We ran r2SCAN on Nb4V2CN (P-3m1) and found that its E<sub>form</sub> is -0.38 eV per atom.

When LaLu<sub>2</sub>Cu (P4mm) is calculated with BEEF-vdW, the E<sub>form</sub> is -0.07 eV per atom.

When Ba<sub>2</sub>GaTaO<sub>6</sub> (Fm-3m) is calculated with PBEsol, the E<sub>form</sub> is -2.84 eV per atom.

We ran r2SCAN on Zr<sub>2</sub>NbMoN<sub>4</sub> (Pmm2) and found that its E<sub>form</sub> is -1.33 eV per atom.

We ran PBEsol on V<sub>6</sub>Pd<sub>2</sub>CuAu (Amm2) (remark: doubtful: it relaxed to a cell whose proportions differ from the given one's by over 8%) and found that its E<sub>form</sub> is -0.13 eV per atom.

We ran r2SCAN on α-silver gallium oxide (R-3m) and found that its E<sub>form</sub> is -1.42 eV per atom.

We ran OFR2 on Al2CS (I-42d) and found that its E<sub>form</sub> is -0.67 eV per atom.

When V<sub>3</sub>WSi<sub>2</sub>C<sub>2</sub> (P3m1) is calculated with AM05+SOC (remark: doubtful: it includes the strain energy of another functional's geometry), the E<sub>form</sub> is -0.47 eV per atom.

We ran HSE06 on CaAgSi3 (I4mm) and found that its E<sub>form</sub> is -0.10 eV per atom.

When Zr<sub>3</sub>TeS<sub>3</sub>Se<sub>2</sub> (Cm) is calculated with LDA, the E<sub>form</sub> is -1.49 eV per atom.

We ran LDA on Nb<sub>6</sub>IrSn (Pm-3) and found that its E<sub>form</sub> is -0.29 eV per atom.

When Ba2AgP (R-3m) is calculated with PET-OMAD-S (machine-learned potential), the E<sub>form</sub> is -0.58 eV per atom.